First-principles data

Calculations on substitutional S on the Cl site (S$_{Cl}$) (next to 1 Mg and 2 Mn) in a sheet of Mg$_2$MnCl$_6$ (1 out of 18) with hybrid DFT (HSE06) yield a calculated widest DOS gap near the Fermi level E$_F$ of 2.797 eV, a M$_{tot}$ per cell of 14 μ_B and a largest local magnetic moment (spin contribution) of 4.570 μ_B. Calculations on a neutral Ga-on-Mo antisite in Hf2MoGa5 [I4/mmm] (32-atom cell, from the pure elements) with hybrid DFT (HSE06) (remark: doubtful: it includes the strain energy of another functional's geometry) yield a ΔE$_f$ of -1.1 eV. Calculations on monoclinic ZnGa$_4$Al$_5$ [P2/m, #10] with hybrid DFT (HSE06) (remark: doubtful: it includes the strain energy of another functional's geometry) yield an E$_f$ of 0.1 eV/atom. With DFT (r2SCAN), we obtain for substitutional Gd on the Pb site (Gd$_{Pb}$) in scrutinyite (lead dioxide) (1 out of 8) a M$_{tot}$ per cell of 6 μ_B and a largest local magnetic moment (spin contribution) of 6.861 μ_B. Calculations on the (110) surface of Ti5Ru [P4/mmm] (6.4 Å film) with DFT (r2SCAN) yield a surface energy σ of 2.0 J/m2. Calculations on monoclinic Ta$_2$NiSi$_2$ [C2/m, #12] with DFT (r2SCAN) yield a near-Fermi-level density of states (DOS, window half-width ≈ 0.2 eV) of 0.164 states/eV per atom. With DFT-PBEsol, we obtain for triclinic KGeTe$_3$ [P$\bar{1}$, #2] (remark: without LO-TO splitting) a top zone-centre optical mode of 236 cm⁻¹. With GW (G₀W₀@r2SCAN), we obtain for substitutional N on the O site (N$_{O}$) (site 2 of 8) in monoclinic Hf$_3$ZrO$_8$ [Pm, #6] (1 out of 16) (remark: doubtful) a calculated widest DOS gap near the Fermi level E$_F$ of 2.118 eV. Calculations on the orthorhombic ZrTi$_2$WN$_2$(010) surface [Amm2, #38] (film thickness 6.9 Å) with MS0 (remark: doubtful: it includes the strain energy of another functional's geometry) yield a surface energy σ of 2.2 J/m2. With PBEsol+DMFT, we obtain for trigonal Hf$_5$VC$_2$N$_4$ [P3m1, #156] a largest persistent d-electron local moment in the paramagnet of 0.471 μ_B and a maximum instantaneous local moment of a d shell of 1.860 μ_B. Calculations on orthorhombic AgCu$_5$ [Cmmm, #65] with BEEF-vdW (remark: doubtful: it includes the strain energy of another functional's geometry) yield an E$_f$ of 0.1 eV/atom. With PET-OMat-S (machine-learned potential), we obtain for the tetragonal Ca$_2$BiAs(110) surface [P4/mmm, #123] (film thickness 10.0 Å) a surface energy σ of 0.4 J/m2. With DFT-PBEsol, we obtain for substitutional Br on the O site (Br$_{O}$) in infinite-layer SrCuO$_2$ (1 out of 16) a near-Fermi-level density of states (DOS, window half-width ≈ 0.4 eV) of 0.182 states/eV per atom. Calculations on NaAlPO4F [C2/c] with hybrid DFT (HSE06) yield a lattice parameter a of 6.441 Å, a b of 8.230 Å and a c-axis length of 6.914 Å. With r2SCAN+rVV10, we obtain for the tetragonal Mg$_4$In$_3$Ga(110) surface [P4/mmm, #123] (film thickness 11.3 Å) a surface energy σ of 0.8 J/m2. With PET-OMat-S (machine-learned potential), we obtain for orthorhombic TiMoGe [Pnma, #62] a cell volume per atom of 16 Å3/atom. Calculations on the monoclinic MgV$_2$Se$_4$(010) surface [C2/m, #12] (film thickness 8.5 Å) with DFT-PBEsol yield a surface energy σ of 0.8 J/m2. With AM05, we obtain for a neutral vacancy on the Zn sublattice (V$_{Zn}$) (next to 3 Se and 1 Te) in orthorhombic Zn$_3$Se$_2$Te [C222, #21] (24-atom cell, chemical potentials of the pure elements) (remark: doubtful: it includes the strain energy of another functional's geometry) a ΔE$_f$ of 2.7 eV. With DFT-PBEsol, we obtain for a neutral vacancy on the Hf sublattice (V$_{Hf}$) in rhombohedral Hf$_6$O [R$\bar{3}$, #148] (O-rich limit, 28-atom supercell) a ΔE$_f$ of 2.0 eV. With DFT-PBEsol, we obtain for cubic Fe$_{12}$CoGe$_3$ [Pm$\bar{3}$m, #221] a near-Fermi-level density of states (DOS, window half-width ≈ 0.4 eV) of 1.035 states/eV per atom, a near-E$_F$ spin polarization of -15.27 % and a largest local magnetic moment (spin contribution) of 2.486 μ_B. Calculations on NpAsS [P4/nmm] with DFT-PBEsol yield an E$_f$ of -1.1 eV/atom. With hybrid DFT (HSE06), we obtain for the hexagonal Zr$_2$NiP$_2$(11$\bar{2}$0) surface [P6$_3$/mmc, #194] (film thickness 7.5 Å) a calculated band gap of 0.0 eV. With PET-MAD-S 1.6 (machine-learned potential), we obtain for a neutral vacancy on the Se sublattice (V$_{Se}$) (site 2 of 2) in monoclinic Pb$_5$S$_2$Se$_2$Te [Cm, #8] (30-atom cell, chemical potentials of the pure elements) a ΔE$_f$ of 2.7 eV. With HISS, we obtain for a (10$\bar{1}$0) surface slab of CaAg$_2$In (thickness t ≈ 8 Å (ordered-cell indices), Cd substitution at the outermost Ag sites) a near-Fermi-level density of states (DOS, window half-width ≈ 0.2 eV) of 0.362 states/eV per atom.